K$_{2}$P$_{2}$S$_{6}$ [No. 71] by r²SCAN+rVV10 with independent particles and HSE06's gap, at 589 nm => birefringence at 589 nm (if below the direct band gap) 0.259, sub-direct-gap refractive index n(589 nm) 2.21
C15 Ni$_{2}$La by DFT (r2SCAN) => ΔH$_{f}$ -0.3 eV atom⁻¹; vs lab value: Ni2La (phase not stated): formation enthalpy = -0.207 eV/atom
CdPoF$_{6}$ [No. 148] by DFT (r2SCAN) => magnetic moment per atom 0.0 Bohr magnetons per atom
WRaO$_{4}$ [No. 88], temperature: 600 by Boltzmann equation in PBEsol => average lattice thermal conductivity at 600 K (PBEsol) 1.04 W/(m·K)
CaMgPt [Pnma] by r²SCAN, from the Fermi surface => ⟨ħω_p⟩ 4.29 eV
RuMn$_{3}$N [No. 221] by DFT (r2SCAN) => magnetic moment per atom 0.0 Bohr magnetons per atom
AuLaO$_{2}$ [No. 194] by DFT (r2SCAN) => magnetic moment per atom 0.0 Bohr magnetons per atom
Bi$_{2}$SrLiBr [No. 129] by r²SCAN+rVV10, from the optical spectrum => Drude plasma energy ħω_p 6.28 eV
Li$_{2}$Ca$_{2}$C$_{3}$O$_{9}$ [No. 146] by DFT (PBEsol) => wavenumber of the strongest IR band 1406 1/cm, I$_{IR}$ of the most intense line 6802 km/mol per formula unit, total IR intensity per unit volume 63.54 km/mol per Å³, relative contribution of the strongest band to the total infrared intensity 60 %, highest Γ-point phonon frequency without LO–TO splitting 1430 1/cm
SnHgS$_{3}$ [No. 20] by r²SCAN+rVV10 => ΔH$_{f}$ -0.3 eV atom⁻¹
ReSi [No. 198] by DFT (r2SCAN) => mass density 13.13 g/cm^3, cohesive energy of the solid 6.40 eV atom⁻¹, total DOS at the Fermi energy 0.62 per eV per atom; vs lab value: density = 13.04 g/cm³ (X-ray)
TaBa$_{2}$TlO$_{6}$ [No. 148] by DFT (r2SCAN) => mass density 8.39 g/cm^3, cohesive energy of the solid 5.79 eV atom⁻¹
AuNa$_{4}$K [No. 123] by DFT (r2SCAN) => flat-surface solar absorptance 22 %, localized surface plasmon resonance quality factor −ε$_{1}$/ε$_{2}$ at 555 nm 4.48, reflectance at 555 nm 86 %, light transmittance τ$_{v}$ of a layer of thickness 10 nm under daylight illumination 69 %, reflectivity difference ΔR between polarisations at λ = 555 nm 0 points
hexagonal ReB2 [P63/mmc] by linear response in PBEsol => λ 0.22
SrMgHg2 [Fm-3m] by DFT (PBEsol) => volume per atom 25 Å^3/atom
Be$_{2}$MgP$_{2}$ [No. 164] by DFT (r2SCAN) => calculated band-gap energy 1.1 eV
OsTh$_{2}$Ge$_{2}$ [No. 12] by DFT (r2SCAN) => ΔH$_{f}$ -0.7 eV atom⁻¹
GaY$_{3}$Br$_{3}$ [No. 221] by r²SCAN+rVV10 => mass density 5.00 g/cm^3, energy relative to competing phases 25 meV/atom, cohesive energy of the solid 4.41 eV atom⁻¹, total DOS at the Fermi energy 0.19 per eV per atom
Mo$_{2}$CeP$_{2}$ [No. 139] by DFT (PBE) => ΔH$_{f}$ -0.7 eV atom⁻¹
Ni2SiP [Pmn21] by DFT (PBEsol) => volume per atom 12 Å^3/atom
Al$_{2}$V$_{6}$H$_{3}$ [No. 155] by DFT (r2SCAN) => volume per atom 11 Å^3/atom
Tl2SiS3 [P-1] by DFT (r2SCAN) => volume per atom 27 Å^3/atom
RaTl2Bi2Se2 [R-3m] by r²SCAN with spin-orbit coupling => band gap calculated with r2SCAN including spin-orbit coupling 0.23 eV
SnPb$_{2}$Br$_{6}$ [No. 12] by r²SCAN+rVV10, from the elastic constants => polycrystalline P-wave velocity V$_{P}$ 2.41 km s⁻¹, transverse elastic wave velocity v$_{t}$ of the polycrystalline material 1.22 km s⁻¹, elastic Debye temperature 127 K